Calculated properties

Compound, Symmetry, Case, Functional, Remark, Result
ordered Sn0.5Ge0.5Te(010) surface, Pm, -, r2SCAN+rVV10, -, E_vac − E_CBM (semilocal DFT) 4.19 eV; semilocal ionization energy 4.33 eV
Ta4Al2C, Fd-3m, -, DFT-r2SCAN, -, theoretical density 12.43 g/cm^3; energy relative to competing phases 58 meV/atom; cohesion energy 7.09 eV atom⁻¹; density of states at the Fermi level 0.32 per eV per atom
AuCu3-type PrSn3, -, -, DFT (LDA), 4f moments left out, total magnetic moment per atom 0.00 μB per atom
CsIOF4, Pnma, strontium dopant on a cesium site (Sr_Cs), the study of a defect in HSE06 (with r2SCAN's lattice and size correction), -, depth of the defect donor level from the conduction band edge (HSE06 hybrid functional) 2.61 eV; defect acceptor charge transition level (CTL) relative to E_V from the HSE06 hybrid functional 4.16 eV; HSE06-calculated depth ΔE of the deepest defect level from the closer of E_c and E_v 2.61 eV
silicon telluride(10-12) surface, P-31m, -, r2SCAN+rVV10, -, work function Φ 4.44 eV
NbPSe, Immm, -, DFT-PBEsol, -, formation energy from the elements -0.82 eV atom⁻¹
ordered AgIn0.5Ga0.5TeSe(110) surface, C2, -, DFT-r2SCAN, -, surface energy σ 0.27 J/m^2
HfTa2C2, Immm, -, DFT-r2SCAN, -, formation energy from the elements -0.77 eV atom⁻¹